According to SCAN, ilmenite-type MnSnO$_3$ (No. 148) has a net magnetic moment μ of 0.00 μB per atom.
At the AM05+U level, NiO (No. 166) (under biaxial strain of -1.5% in the (0001) plane) shows a net magnetic moment μ of 0.00 μB per atom.